{"formula": "Cl6 Mg1 Te1", "sg": "C2/m, No. 12", "xc": "r²SCAN+rVV10", "volume per atom [Å³ per atom]": 25.5}
{"formula": "Ca1 Cl5 Co1 Rb1", "sg": "C2/c, No. 15", "xc": "r²SCAN+U+rVV10", "volume per atom [Å³ per atom]": 29.2}
{"formula": "Al2 Co2 Mn1 Rh2 Ti1", "sg": "P-4m2, No. 115", "xc": "r2SCAN", "volume per atom [Å³ per atom]": 12.9}
{"formula": "Na3TaS4", "sg": "Fdd2", "xc": "r2SCAN", "volume per atom [Å³ per atom]": 23.9}